Calculated properties

O-adsorbed RuSi(110) surface in the CsCl structure, 1 O atom per cell, surface area per cell: 96 Å² by r2SCAN meta-GGA (remark: not checked against measurements; a wider cell would probably scatter more) => k∥-conserving fraction of electron reflection 0.92, interband reflection fraction for electrons 0.19
gas-phase dissociative ionization e⁻ + CuF(vtms) → Cu(vtms) + F⁺ + 2 e⁻, vtms: vinyltrimethylsilane by B2GP-PLYP-D3(BJ)//ωB97X-D3(BJ) (remark: not checked against measurements) => thermochemical threshold at 0 K 23.23 eV